DFT results

When a shorted capacitor of polar (Pca21) HfO2 (001) between Mo(110) electrodes (8 cation planes thick, bcc Mo strained to fit the film, abrupt single-domain model, polarization counted from cubic fluorite, with 1 O added for each outermost cation at its top interface) is calculated with PBEsol on r2SCAN+rVV10 geometries (remark: not checked against measurements), the interface-averaged electron Schottky barrier in the up-polarized state minus that in the down-polarized state is -0.38 eV.